Task: estimate the r2SCAN+D4 result for a sheet of BiInSe₃ (R3m) (1L) (remark: doubtful).
Answer: ionization potential 5.96 eV

Q: What does PBEsol give for KNa₂SbS₄(0 0 1) surface (I4̄2m) (11.7 Å slab)?
A: The ionization potential is 6.12 eV.

Q: What does PBE give for Cs₃RbBr₂I₂(101̄0) surface (R3̄m) (7.4 Å slab)?
A: The ionization potential is 4.52 eV.

Q: What does LDA give for the (010) surface of SiO2 (Cc) (4.3 Å film)?
A: The ionization potential is 8.61 eV.
In experiments on SiO2 (amorphous), the ionisation energy is 9.4 eV.

Task: estimate the PBEsol result for Ga₃Al₂AsSb₄(0 1 0) surface (Cm) (8.6 Å slab).
Answer: ionization potential 4.75 eV

Task: estimate the LDA result for beta-Cu₂HgI₄(1 0 1) surface (10.8 Å slab).
Answer: ionization potential 5.21 eV

Task: estimate the rVV10 result for a sheet of WMoSe₄ (C2/m) (3L).
Answer: ionization potential 5.03 eV

Task: estimate the PBE result for the (010) surface of ScIn2AlN4 (Cm) (6.8 Å film).
Answer: ionization potential 4.93 eV

Task: estimate the PBE result for SnS(0 1 0) surface (Pnma) (6.0 Å slab).
Answer: ionization potential 4.85 eV
When SnS (Pnma) is measured, the ionisation energy is 4.71 eV (single crystal, 300 K, XPS).

Task: estimate the PBE result for SnZnSeTe(112̄0) surface (R3m) (4.1 Å slab).
Answer: ionization potential 5.14 eV

Q: What does HSEsol give for the (010) surface of TiGeO4 (Cmmm) (6.5 Å film)?
A: The ionization potential is 9.06 eV.

Q: What does PBEsol give for Cd₃HgTe₄(0 1 0) surface (Cm) (11.5 Å slab)?
A: The ionization potential is 5.24 eV.

Task: estimate the HSEsol result for a sheet of GeBiSbTe₄ (R3m) (2L) (remark: doubtful).
Answer: ionization potential 5.11 eV

Q: What does HSE06@PBE give for zircon-type LuPO₄(1 1 0) surface (4.8 Å slab)?
A: The ionization potential is 8.80 eV.

Task: estimate the PBEsol+D3(BJ) result for InGa₂Sb₃(1 0 0) surface (I4̄m2) (4.4 Å slab).
Answer: ionization potential 4.70 eV

Task: estimate the HSEsol result for the (11-20) surface of SnGe2Se2Te (P3m1) (6.2 Å film).
Answer: ionization potential 5.22 eV

Q: What does PBE give for HfZrO₄(1 0 0) surface (C2/m) (11.8 Å slab) (remark: doubtful: the cell's symmetry or starting geometry may have kept it from a lower structure)?
A: The ionization potential is 6.77 eV.

Q: What does PBE give for Li₅Cl₃Br₂(112̄0) surface (R3̄m) (5.4 Å slab)?
A: The ionization potential is 6.14 eV.

Task: estimate the rSCAN result for zinc-blende CdS(1 1 0) surface (6.3 Å slab).
Answer: ionization potential 6.21 eV
When CdS (phase not stated) is measured, the ionisation energy is 6.7 eV (single crystal, (110) face, 1x1 surface).

Q: What does PBEsol give for CuPt-ordered InAlP₂(112̄0) surface (R3m) (4.0 Å slab)?
A: The ionization potential is 5.74 eV.

Task: estimate the revTPSS result for SnSi₅(112̄0) surface (P3m1) (8.0 Å film with H-terminated surfaces).
Answer: ionization potential 4.78 eV

Q: What does PBE give for Sc₂InN₃(1 1 0) surface (I4/mmm) (9.2 Å slab)?
A: The ionization potential is 4.07 eV.

Q: What does rSCAN give for a (11-20) film of In₂SbBi (approximately 7 Å thick, {110} in cubic notation, with arsenic replacing the outermost bismuth)?
A: The ionization potential is 4.96 eV.

Task: estimate the PBE result for the (11-20) surface of Ga4AlSb5 (R3m) (4.3 Å film).
Answer: ionization potential 4.71 eV